{"formula": "monoclinic hafnium oxide", "sg": "P2₁/c, no. 14", "case": "Au interstitial (Auᵢ), net spin 1 μB at charge 0 and 0 μB at charge -1", "xc": "HSE06", "remark": "one charge is never the lowest (negative U); one vibration describes it poorly; the host also self-traps holes; such barriers missed their lab check, and real ones can be far lower", "classical barrier for hole capture at charge state -1 (configuration-coordinate diagram) [eV]": 2.05, "Marcus barrier for hole capture in charge state -1 [eV]": 0.84}